Computed values

| Crystal | System | Theory | Remark | Result |
|---|---|---|---|---|
| solid C8H24GeN4O4 (SMILES CN(C)[O][Ge]([O]N(C)C)([O]N(C)C)[O]N(C)C) | P-1 molecular crystal with 2 formula units in the primitive unit cell | rev-vdW-DF2 | - | dens. 1.418 g/cc |
| monolayer MoS2 with 5.7 O per nm² adsorbed | reaction 1/2 O2(g) → O(surface), lateral cell area of 1.40 nm² | rev-vdW-DF2//r2SCAN+rVV10 | not checked against measurements; a rebuilt layer, which a real surface needn't reach | average reaction energy from zero to this coverage -1.05 eV; incremental reaction energy, averaged from 2.9 per nm² up to this coverage -1.58 eV |
| silicon substituting for ruthenium at the Σ7 (321)[-111] symmetric tilt grain boundary in CsCl-type RuAl | Γ = 1/1.00 atoms/nm² | r²SCAN | not checked against measurements | impurity segregation energy at the most favourable site with respect to a substitutional lattice site in bulk RuAl (negative = exothermic) -1.16 eV |
| Al-for-Hf substitution in a metal-insulator-metal structure (TiN(111) electrodes, orthorhombic Hf0.5Zr0.5O2, 5.6 excess O per nm²) | host: orthorhombic Hf0.5Zr0.5O2, site coordination: 7 O, separation from the outer electrode plane at interface 1: 7.8 Å, density: 6.3×10¹³ cm⁻² | HSE06 | one site in one model; run without spin | charge state at the electrode Fermi level -1 e; ΔN_Bader of the electrode due to the defect (positive for electrons gained) -0.43; nearest-neighbor distance of the Al atom, to O 1.88 Å; Bader effective charge of the Al atom (negative = electrons gained) 2.59 e |